Calculated properties

r²SCAN run on (0001)-oriented Y3Ni2In3 surface (P-62m, no. 189), without spin polarization finished: surface energy σ = 1.29 J m-2
r²SCAN run on Co10AlB3 (Fm-3m, no. 225) finished: compression modulus = 225 GPa
HSEsol run on SrCa7Sn4Se16 (C2/m, no. 12) finished: computed E_g = 1.17 eV
PBEsol run on Mn3InN (Pm-3m), (310) surface finished: surface energy σ = 1.92 J m-2
r²SCAN run on (2 0 1)-oriented Th5Pd2 surface (C2/c, no. 15) finished: workfunction = 3.32 eV
r²SCAN run on (0 1 0)-oriented ZrBi surface (Cmcm, no. 63) (remark: on (010), next to Zr) finished: energy barrier for NH3 dissociation from the molecularly adsorbed state (r²SCAN) = 0.66 eV, final-state energy for NH3 dissociation onto adjacent sites (r2SCAN) = -2.75 eV, E_TS(NH3 dissociation, r²SCAN) = -0.614 eV
r²SCAN run on LaPt2Al2 (I4/mmm, no. 139) finished: ρ = 9.86 g cm⁻³, energy relative to competing phases = -34 meV atom⁻¹, cohesive energy of the solid = 5.70 eV atom⁻¹, DOS at the Fermi level = 0.62 per eV per atom
r²SCAN run on scheelite-type silver pertechnetate (I4_1/a, no. 88) finished: heat of formation = -1.23 eV atom⁻¹
r²SCAN run on HfZr3O (R3, no. 146) finished: compression modulus = 132 GPa
r²SCAN+rVV10 run on Y2Rh3Sn5 (Cmc2_1, no. 36) finished: compression modulus = 115 GPa
r²SCAN+rVV10 run on La3CdO (Imma, no. 74) finished: ρ = 7.00 g cm⁻³, energy relative to competing phases = -34 meV atom⁻¹, cohesive energy of the solid = 4.82 eV atom⁻¹, DOS at the Fermi level = 0.59 per eV per atom
r²SCAN run on Hf5Sn3 (P63/mcm), (10-11) surface finished: surface energy σ = 1.71 J m-2
the study of a defect (r²SCAN, against HSE06's band edges) run on delta′-strontium metasilicate (P2_1/c, no. 14), Cr on the Si site finished: defect formation enthalpy at mid-gap E_F under the growth conditions most favourable to the defect = 0.72 eV
G0W0 with spin-orbit coupling run on YAlSe3 (Pm, no. 6) finished: computed E_g = 3.01 eV
r²SCAN run on V18Mo18C17O (P3m1, no. 156), without spin polarization finished: ρ = 7.59 g cm⁻³, cohesive energy of the solid = 6.26 eV atom⁻¹, DOS at the Fermi level = 0.485 per eV per atom
the study of a defect (r²SCAN+rVV10, against HSE06's band edges, with one trapped carrier's self-interaction removed) run on Ba3ScBi3 (Cmce, no. 64), Ag on the Sc site finished: defect formation enthalpy at mid-gap E_F under the growth conditions most favourable to the defect = 0.83 eV
r²SCAN run on Li3Cu4Si2 (P-3m1, no. 164) finished: volume = 11.8 Å³/atom
r²SCAN run on Sr3AlO (Pm-3m) finished: shear modulus G = 30 GPa, Young modulus = 74 GPa
RPA, on RPBE's structures run on (10-10)-oriented NaBa3O surface (P6_3/mmc, no. 194), sites: 1 finished: RPA adsorption energy of H = -0.84 eV
r²SCAN run on (11-20)-oriented delta-Pd2Al3 surface finished: surface energy σ = 1.50 J m-2
the study of a defect in HSE06 (with r²SCAN's lattice and size correction) run on monticellite (calcium magnesium orthosilicate) (Pnma, no. 62), In on the Ca site finished: donor level below the CBM (HSE06) = 1.63 eV, HSE06 defect acceptor level above the VBM = 4.91 eV, ionisation energy of the defect's deepest level with respect to the nearer band edge (HSE06) = 1.63 eV
HSE06 run on RbIn3O5 (Pnma, no. 62) finished: heat of formation = -1.59 eV atom⁻¹
HSE06 run on KC3O4N3 (C2/m, no. 12) finished: computed E_g^dir = 1.91 eV
r²SCAN run on (0 1 3)-oriented Nb5InC2 surface (Immm, no. 71) finished: workfunction = 3.77 eV